| compound | system | method | remark | log10 of the reverse rate constant in s⁻¹ at 250 °C |
|---|---|---|---|---|
| clean TiN(100) surface | reaction [C5H7O2]* + Mo(C6H6)2 → [C5H7O2]Mo(C6H6)* + C6H6 at a full inhibitor layer of acetylacetone (enol) (bound by Hacac → C5H7O2* + ½ H2; 3.4 per nm²), less one molecule per cell,, surface cell area 1.78 nm², p = 10 Pa | transition-state theory on r2SCAN+rVV10 | not checked against measurements; the top may be a constrained point on the way into the layer; with estimated vibrations | 7.5 |